| Compound | Symmetry | System | Theory | Remark | Vertical emission energy for radiative hole capture at charge state -2 [eV] |
|---|---|---|---|---|---|
| monoclinic HfO2 | P21/c | interstitial F next to interstitial H, net spin 1 μB at charge -1 and 0 μB at charge -2, in a metastable form at charge -2 | HISS | one charge is never the lowest (negative U); a lower electronic state was found; the pair isn't bound at some charges; one charge would lose its carrier to a band; the host also self-traps holes; such values missed their lab check | 5.73 |